compound	system	method	remark	NQCC C_Q for Ga-71 [MHz]
amorphous phase of InGaZnO₄ (270 K/ps quench)	Ga atom (bonded to 5 O at 1.89 to 2.13 Å), quenched sample no. 5, free of defects	LAK on r2SCAN geometries	such values missed their lab check; a learned potential made the glass	-22.5